Simulation summary

Hf3V8Mo (space group Cm), neutral V vacancy (site 2 of 4), 36-atom cell
functional: PBEsol
remark: doubtful: it relaxed to a cell whose proportions differ from the given one's by over 8%
mean density of states in a window of roughly ±0.4 eV centred on E_F: 1.482 states/eV per atom

CoNiAl6 (space group P-6m2)
functional: PBEsol
mean density of states in a window of roughly ±0.4 eV centred on E_F: 0.344 states/eV per atom

VCrCl4I2 (space group C2/m)
functional: rVV10
remark: not the ground state
E_f: -1.15 eV per atom

beta-GaS, point defect Si_Ga, 1 out of 16
functional: r2SCAN+D3(BJ)
unit cell dimension a: 3.578 Å
unit-cell edge length c: 15.40 Å
average bond length at the dopant site (4 nearest neighbors): 2.254 Å
volumetric strain based on volume per atom: -0.756 %

BaAg2CuF8 (space group I-4), neutral Cu interstitial, 24-atom cell
functional: LDA
mean density of states in a window of roughly ±0.4 eV centred on E_F: 0.553 states/eV per atom
total spin moment m_s of the cell: 0.000 μ_B
maximum spin magnetic moment on a single atom: 0.001 μ_B

SrAg2Al3 (space group P6/mmm), point defect Xe_i^×, 36 atoms per supercell, pure elements as reference
functional: r2SCAN+D3(BJ)
E_form: 6.01 eV

Ba2Mg4In3Ga (space group C222), point defect Sn_In (5-fold site), 1 out of 9
functional: r2SCAN
ΔE_sub: -0.71 eV

PdTi2Ge2 (space group P4/mbm), (100) facet, film 9.6 angstroms in thickness
functional: PBEsol
WF: 3.82 eV

Sr4GaBi (space group C2/c), point defect In_Bi, 1 out of 4
functional: PBEsol
mean density of states in a window of roughly ±0.4 eV centred on E_F: 0.800 states/eV per atom

RbCaCl3 (space group R3c), point defect Rb_i^×, 30 atoms per supercell, pure elements as reference
functional: PBEsol
E_form: 1.71 eV

La5Ga2 (space group C2/c), In substituting for Ga, 1 in 8
functional: r2SCAN
remark: doubtful: the cells may differ in a second way, such as a distortion that only some of them made, so their differences needn't come from the stated change
mean density of states in a window of roughly ±0.4 eV centred on E_F: 1.071 states/eV per atom

CrRh2Sb (space group I4/mmm), Mn substituting for Cr, 1 in 8
functional: PBEsol
ΔE_sub: -0.27 eV

Si3Ge2Sn (space group Pmm2), neutral Sn-on-Ge antisite (next to 4 Si), 24-atom cell
functional: AM05
calculated E_LUMO − E_HOMO: 0.000 eV

CsMgKTe2 (space group C2/m)
functional: PBEsol
E_f: -0.98 eV per atom

NiFe3Co3 (space group Fmm2)
functional: r2SCAN
atomic volume: 11.3 Å3/atom

Ni2As (space group Fm-3m), point defect Ga_As, 6.25% Ga doping
functional: HSE06
mean density of states in a window of roughly ±0.4 eV centred on E_F: 0.612 states/eV per atom

Pd3Ag13 (space group Amm2), point defect Zn_Pd (next to 11 Ag and 1 Pd), 1 out of 6
functional: r2SCAN+D3(BJ)
mean density of states in a window of roughly ±0.4 eV centred on E_F: 0.261 states/eV per atom

EuAl2Ge2 (space group P-3m1), (11-20) facet, film 4.2 angstroms in thickness
functional: PBEsol
γ_surf: 0.97 J/m2

KLiZnO2 (space group C2/m), (100) facet, film 9.3 angstroms in thickness
functional: PBEsol
EA: 1.23 eV

Al5P2AsSb2 (space group R3m), (11-20) facet, film 8.2 angstroms in thickness
functional: GAM
remark: doubtful: it includes the strain energy of another functional's geometry
γ_surf: 0.46 J/m2

SrMgGa4, (10-10) film, about 12 Å thick (on the ordered crystal's own axes)
functional: r2SCAN
calculated energy band gap: 0.00 eV

Co2AlSi2 (space group P-3m1), point defect Ga_Co, 1 out of 12
functional: SevenNet-0 (machine-learned potential)
ΔE_sub: 2.17 eV

CsMgAgS2 (space group Cmme)
functional: WC
atomic volume: 26.4 Å3/atom

Y3Sc2InN6 (space group Cmmm), (010) facet, film 7.1 angstroms in thickness
functional: HSE06
calculated E_g (direct): 2.190 eV

MgVO3 (space group Cmcm), (110) facet, film 9.3 angstroms in thickness
functional: LDA
ionization energy: 4.13 eV

Sr4P2ClBr (space group P2/m), La substituting for Sr (next to 1 Br, 2 Cl and 3 P), 1 in 16
functional: HSE06
calculated largest spacing between adjacent energy levels near the Fermi level: 1.969 eV
calculated E_LUMO − E_HOMO: 0.000 eV

YSc2In3N6 (space group Pmm2), point defect V_In^× (site 3 of 3), 24 atoms per supercell, pure elements as reference
functional: HSE06
remark: doubtful: it includes the strain energy of another functional's geometry
E_form: 5.46 eV

LaRh2P2 (space group Cmme), point defect Hf_La, 1 out of 6
functional: r2SCAN
ΔE_sub: 2.07 eV

ZrRuSi (space group P2_1/m)
functional: PBEsol
remark: doubtful: it relaxed to a cell whose proportions differ from the given one's by over 8%
calculated energy band gap: 0.00 eV
experiment: ZrRuSi (Fe2P type, P-62m): band gap = 0 eV (a metal, no gap)

NbMoSe3Te (space group Pmn21)
functional: LDA
mean density of states in a window of roughly ±0.4 eV centred on E_F: 0.662 states/eV per atom

InNbO4 (space group P2/c), point defect P_In, 1 out of 4
functional: LDA
remark: doubtful: it includes the strain energy of another functional's geometry
ΔE_sub: 1.63 eV

In3Se4 (space group R-3m), point defect Al_In (3-fold site), 1 out of 12
functional: r2SCAN+D3(BJ)
unit cell dimension a: 3.966 Å
unit-cell edge length c: 38.32 Å
average bond length at the dopant site (3 nearest neighbors): 2.476 Å
volumetric strain based on volume per atom: -1.378 %